Crystal  Case  Method  Isotropic ¹³C hyperfine coupling constant [MHz]  Anisotropic ¹³C HFC A$_{aniso}$ (A∥ = A$_{iso}$ + 2A_aniso) [MHz]  Voronoi spin population of the atom [electrons]  N$_{s}$↑ − N$_{s}$↓ in the atom's PAW sphere [electrons]  Local p-channel spin population (PAW-sphere projection) [electrons]
4H-silicon carbide  C$_{\mathrm{i}}$–Sc$_{\mathrm{Si}}$ center, 4H polytype, charge -2, spin 1/2, on the quasi-cubic site of Si, about Cs symmetry, nucleus: C with 4 Si at 1.85 to 1.90 Å, 2.89 Å from the atom with the most spin, mean of 2 alike  HSE  9.96  1.17  0.011  0.002  0.005